According to HSE06, RbClO4 (P-3m1) has a calculated band gap of 7.67 eV.